Calculated properties

1. Al4PAs3 in Pmn21, neutral arsenic vacancy (V_As) (site 3 of 3), 32-site supercell, all Δμ = 0 relative to the elemental phases: r2SCAN+D3(BJ) defect formation energy 4.52 eV
2. ScZrS in P4/nmm, neutral Sc-on-Zr antisite, 24-atom cell, from the pure elements: DFT (PBEsol) defect formation energy -0.21 eV
3. Li2AgBiCl6 in R3, neutral lithium self-interstitial (Li_i), 30-site supercell, all Δμ = 0 relative to the elemental phases: vdW-DF-cx (remark: doubtful: it includes the strain energy of another functional's geometry) defect formation energy -1.15 eV
4. Ga3Al5N7As in Cm, neutral interstitial lithium atom (Li_i), 32-site supercell, all Δμ = 0 relative to the elemental phases: rev-vdW-DF2 (remark: doubtful: it includes the strain energy of another functional's geometry) defect formation energy 1.69 eV